Computed values

| Compound | Theory | Remark | Unrelaxed work of separation W_sep [J/m^2] | Interfacial separation d_int [angstrom] | WF of the contact [eV] | Sheet-induced vacuum level shift [eV] |
|---|---|---|---|---|---|---|
| 1L-PtTe2 in contact with Cu (100) | r2SCAN+rVV10 | - | 1.34 | 2.35 | 4.68 | -0.0505 |
| 1L-SnSe in contact with Tl (0001) | r2SCAN+rVV10 | - | 0.521 | 3.12 | 3.62 | 0.189 |
| 1L-MoTe2 in contact with Cu3Au (111) | r2SCAN+rVV10 | - | 0.906 | 2.65 | 4.94 | -0.724 |
| 1L-MoSe2 in contact with Ga (010) | r2SCAN+rVV10 | - | 0.546 | 2.71 | 4.75 | -0.267 |
| 1L-ZrSe2 in contact with Ca2N | r2SCAN+rVV10 | - | 1.94 | 2.48 | 3.58 | 1.36 |
| 1L-InSe in contact with CuZn (110) | r2SCAN+rVV10 | - | 0.470 | 2.67 | 4.88 | -0.463 |
| monolayer Bi2Se3 on Bi(01-12) | r2SCAN+rVV10 | - | 0.351 | 3.27 | 4.13 | 0.539 |
| monolayer WS2 on NbS2 | r2SCAN+rVV10 | - | 0.310 | 3.28 | 6.29 | -0.493 |
| 1L-arsenene in contact with Au (111) | r2SCAN+rVV10 | - | 0.913 | 2.54 | 5.16 | -0.794 |
| 1L-GaSe in contact with Sb (01-12) | r2SCAN+rVV10 | - | 0.278 | 3.65 | 4.20 | -0.115 |
| monolayer SnSe on TaSe2 | r2SCAN+rVV10 | - | 0.417 | 3.10 | 5.59 | -0.710 |
| 1L-antimonene in contact with Ta2Se | r2SCAN+rVV10 | - | 0.303 | 3.40 | 3.77 | 0.217 |
| 1L-MoTe2 in contact with Pb (100) | r2SCAN+rVV10 | - | 0.363 | 3.46 | 3.98 | 0.187 |
| 1L-Sb2Te3 in contact with Hf (10-10) | r2SCAN+rVV10 | the sheet didn't stay whole | 4.30 | 1.64 | 3.90 | 0.554 |
| 1L-antimonene in contact with TiN (100) | r2SCAN+rVV10 | - | 0.609 | 3.09 | 2.82 | 0.920 |
| monolayer ZrSe2 on Sc(0001) | r2SCAN+rVV10 | the sheet didn't stay whole | 2.27 | 2.19 | 3.75 | 1.33 |
| 1L-MoTe2 in contact with Zr (0001) | r2SCAN+rVV10 | - | 1.56 | 2.67 | 4.32 | -0.0811 |
| 1L-antimonene in contact with Ti3C2Cl2 | r2SCAN+rVV10 | - | 0.199 | 3.65 | 4.52 | 0.0802 |
| 1L-PbI2 in contact with Tl (10-10) | r2SCAN+rVV10 | - | 0.261 | 3.23 | 3.66 | 0.0788 |
| monolayer PtTe2 on HfTe2 | r2SCAN+rVV10 | - | 0.256 | 3.64 | 4.84 | -0.0760 |
| 1L-WSi2N4 in contact with IrTe2 | r2SCAN+rVV10 | - | 0.288 | 3.52 | 5.11 | -0.275 |
| monolayer WS2 on TaSe2 | r2SCAN+rVV10 | - | 0.304 | 3.38 | 5.62 | -0.125 |
| 1L-α-In2Se3 (tetrahedral In down) in contact with Pt (111) | r2SCAN+rVV10 | - | 0.943 | 2.40 | 5.84 | 0.131 |
| 1L-GaTe in contact with RhTe2 | r2SCAN+rVV10 | - | 0.285 | 3.47 | 5.19 | -0.658 |